First-principles data

crystal  space group  experimental value  functional  result
Hf2HTe  P4/nmm  -  r2SCAN  density 10.77 g/cm³; energy above competing phases 68 meV/atom; cohesive energy 4.94 eV/atom; states at Fermi level 0.29 per eV per atom
Tl₃Pd₅  P-3m1  -  r2SCAN  density 13.38 g/cm³; energy above competing phases 79 meV/atom; cohesive energy 3.53 eV/atom; states at Fermi level 0.35 per eV per atom
Bi₁₀Ge₄O₂₃  P1  -  r2SCAN  density 8.01 g/cm³; energy above competing phases 37 meV/atom; cohesive energy 4.27 eV/atom
tetragonal IrTi  -  -  r2SCAN  density 13.41 g/cm³; energy above competing phases 24 meV/atom; cohesive energy 6.82 eV/atom; states at Fermi level 0.93 per eV per atom
Nb₃VO₂₂S₄  P2  -  r2SCAN+rVV10  density 3.55 g/cm³; energy above competing phases 18 meV/atom; cohesive energy 5.37 eV/atom
TcSn₄Ti₁₄CeO₄₀  P-1  -  r2SCAN  density 5.06 g/cm³; energy above competing phases 50 meV/atom; cohesive energy 6.30 eV/atom
Zn₁₅CaS₁₆  Pm  -  r2SCANh  density 3.95 g/cm³; energy above competing phases 33 meV/atom
AlMn₂B  P6₃/mmc  -  r2SCAN  density 5.05 g/cm³; energy above competing phases 203 meV/atom; cohesive energy 4.25 eV/atom; states at Fermi level 0.37 per eV per atom
luzonite-type GaIn₃As₄  P-43m  -  r2SCAN+rVV10  density 5.56 g/cm³; energy above competing phases 13 meV/atom; cohesive energy 3.26 eV/atom
ZrGeO₄  I4₁/amd  -  r2SCAN  density 5.35 g/cm³; energy above competing phases 20 meV/atom; cohesive energy 6.27 eV/atom
Bi2Mo3O12  Pba2  Bi2Mo3O12 (monoclinic, P21/c): density 5.95 g/cm³ (298 K)  r2SCAN  density 4.99 g/cm³; energy above competing phases 11 meV/atom; cohesive energy 5.17 eV/atom
alpha-VO₅S  P4/n  density 3.36 g/cm³ (α, powder, X-ray density)  r2SCAN+U+rVV10  density 3.61 g/cm³; energy above competing phases 12 meV/atom
GdAs₂₃Te₁₂Se₂₄  Cm  -  r2SCAN+D3  density 5.65 g/cm³; energy above competing phases 23 meV/atom
In₁₀Cd₄CuAg₅Li₄S₂₄  P1  -  r2SCAN+rVV10  density 4.41 g/cm³; energy above competing phases 8 meV/atom; cohesive energy 3.54 eV/atom
LaAsTe  P4/nmm  -  r2SCAN+rVV10  density 6.70 g/cm³; energy above competing phases 89 meV/atom; cohesive energy 4.70 eV/atom; states at Fermi level 0.28 per eV per atom
ScCsTe₂  I4/mcm  -  r2SCAN  density 4.36 g/cm³; energy above competing phases 95 meV/atom; cohesive energy 3.69 eV/atom